{"compound": "4H-SiC", "space_group": "P63mc", "system": "C–C complex (C_Si–C_i), 4H polytype, charge +2, Cs symmetry, local vibrational mode: the highest of 5, shared by the defect's C and C", "method": "r2SCAN", "isotope shift of the harmonic wavenumber (¹³C in place of ¹²C at both of the defect's C) [cm-1]": -54.8}
{"compound": "monoclinic Ga2O3", "system": "Li–N complex (Li_Ga–N_O), charge 0, at a 6-fold site of Ga and a 3-fold site of O, C1 symmetry, local vibrational mode: the only one, mainly a stretch of O-N", "method": "r2SCAN", "remark": "its lab check passed, but had no case like this", "isotope shift of the harmonic wavenumber (¹⁵N in place of ¹⁴N at the defect's N) [cm-1]": -20.0, "isotope shift of the harmonic wavenumber (¹⁸O in place of ¹⁶O at an O 1.37 Å from the defect's N) [cm-1]": -25.3}
{"compound": "wurtzite GaN", "space_group": "P63mc", "system": "Ge–H complex (Ge_Ga–H_i), charge 0, Cs symmetry, local vibrational mode: the highest of 3, mainly a stretch of Ge-H", "method": "r2SCAN", "isotope shift of the harmonic wavenumber (D in place of the defect's H) [cm-1]": -487.1, "harmonic H/D wavenumber ratio (D in place of the defect's H)": 1.396}
{"compound": "c-Si", "system": "substitutional Be atom (Be_Si), charge -1, C3v but nearly Td symmetry, local vibrational mode: the highest of 2, mainly a stretch of Si-Be, degenerate", "method": "r2SCAN", "remark": "a nearby empty level may soften the modes too much", "isotope shift of the harmonic wavenumber (³⁰Si in place of ²⁸Si at a Si 2.20 Å from the defect's Be) [cm-1]": -3.0}
{"compound": "bixbyite In2O3", "space_group": "Ia-3", "system": "C on O's site next to interstitial H, charge -1, C1 symmetry, local vibrational mode: the highest of 4, mainly a stretch of C-H", "method": "r2SCAN", "isotope shift of the harmonic wavenumber (D in place of the defect's H) [cm-1]": -811.9, "harmonic H/D wavenumber ratio (D in place of the defect's H)": 1.364, "isotope shift of the harmonic wavenumber (¹³C in place of ¹²C at the defect's C) [cm-1]": -8.6}
{"compound": "monoclinic HfO2", "system": "N incorporated on the O sublattice (N_O), charge +4, at a 3-fold site of O, C1 symmetry, local vibrational mode: the highest of 2", "method": "r2SCAN", "remark": "its lab check passed, but had no case like this", "isotope shift of the harmonic wavenumber (¹⁵N in place of ¹⁴N at the defect's N) [cm-1]": -22.5}
{"compound": "zircon-type HfSiO4", "system": "F–H complex (F_O–H_i), charge 0, C1 symmetry, local vibrational mode: the highest of 4, mainly a stretch of Si-H", "method": "r2SCAN", "isotope shift of the harmonic wavenumber (D in place of the defect's H) [cm-1]": -662.1, "harmonic H/D wavenumber ratio (D in place of the defect's H)": 1.391, "isotope shift of the harmonic wavenumber (³⁰Si in place of ²⁸Si at a Si 1.45 Å from the defect's H) [cm-1]": -2.4}
{"compound": "2H-WSe2", "system": "vacancy–H complex (V_W–H_i), 2H polytype, at the measured lattice, charge -1, C2v symmetry, local vibrational mode: the 2nd highest of 3", "method": "r2SCAN", "remark": "the ground state's spin is unsure; may depend on the cell's size and k-points", "isotope shift of the harmonic wavenumber (D in place of the defect's H) [cm-1]": -365.5, "harmonic H/D wavenumber ratio (D in place of the defect's H)": 1.410}
{"compound": "beta-Si3N4", "system": "B–P complex (B_Si–P_Si), charge 0, C1 symmetry, local vibrational mode: the 2nd highest of 6, mostly of atoms other than the defect's P and B, in a phonon gap", "method": "r2SCAN", "remark": "its lab check passed, but had no case like this", "isotope shift of the harmonic wavenumber (¹⁵N in place of ¹⁴N at an N 1.69 Å from the defect's P) [cm-1]": -17.0}
{"compound": "zinc-blende Si0.5Ge0.5", "system": "F–H complex (F_i–H_i), an ordered alloy, charge 0, C3v symmetry, local vibrational mode: the 2nd highest of 5, mainly a stretch of Si-F", "method": "r2SCAN", "isotope shift of the harmonic wavenumber (³⁰Si in place of ²⁸Si at a Si 1.70 Å from the defect's F) [cm-1]": -7.8}
{"compound": "α-quartz SiO2", "system": "As–B complex (As_Si–B_Si), charge 0, C1 symmetry, local vibrational mode: the 2nd highest of 3, in a phonon gap", "method": "r2SCAN", "remark": "its lab check passed, but had no case like this; the structure may be metastable in r2SCAN", "isotope shift of the harmonic wavenumber (¹⁰B in place of ¹¹B at the defect's B) [cm-1]": 3.7, "isotope shift of the harmonic wavenumber (¹⁸O in place of ¹⁶O at an O 1.73 Å from the defect's B) [cm-1]": -35.4}
{"compound": "diamond (C)", "system": "Si–H complex (Si_C–H_i), charge +1, C1 symmetry, local vibrational mode: the 2nd highest of 2", "method": "r2SCAN", "isotope shift of the harmonic wavenumber (D in place of the defect's H) [cm-1]": -251.9, "harmonic H/D wavenumber ratio (D in place of the defect's H)": 1.176}
{"compound": "Cu2O", "space_group": "Pn-3m", "system": "vacancy–H complex (V_O–H_i), charge +1, D2d but nearly Td symmetry, local vibrational mode: the highest of 2, 2-fold degenerate", "method": "r2SCAN", "remark": "the H fills the vacancy", "isotope shift of the harmonic wavenumber (D in place of the defect's H) [cm-1]": -379.3, "harmonic H/D wavenumber ratio (D in place of the defect's H)": 1.404}
{"compound": "InGaZnO4", "space_group": "P2/m", "system": "Al–O complex (Al_Zn–O_i), Ga and Zn ordered in rows, charge +1, C1 symmetry, local vibrational mode: the 2nd highest of 4, an asymmetric Ga-O-Al stretch", "method": "r2SCAN", "remark": "its lab check passed, but had no case like this; may lie within the host's longitudinal optical band", "isotope shift of the harmonic wavenumber (¹⁸O in place of ¹⁶O at the defect's O) [cm-1]": -7.2, "isotope shift of the harmonic wavenumber (¹⁸O in place of ¹⁶O at an O 1.82 Å from the defect's Al) [cm-1]": -6.0}
{"compound": "alpha-Al2O3", "space_group": "R-3c", "system": "C on Al's site next to C on Al's site, charge +2, Ci symmetry, local vibrational mode: the 5th highest of 6, mostly of atoms other than the defect's C and C", "method": "r2SCAN", "remark": "its lab check passed, but had no case like this", "isotope shift of the harmonic wavenumber (¹³C in place of ¹²C at both of the defect's C) [cm-1]": -1.0}
{"compound": "zinc-blende InP", "space_group": "F-43m", "system": "C–H complex (C_P–H_i), charge 0, C3v symmetry, local vibrational mode: the 4th highest of 4", "method": "r2SCAN", "isotope shift of the harmonic wavenumber (D in place of the defect's H) [cm-1]": -12.0, "harmonic H/D wavenumber ratio (D in place of the defect's H)": 1.030, "isotope shift of the harmonic wavenumber (¹³C in place of ¹²C at the defect's C) [cm-1]": -12.9}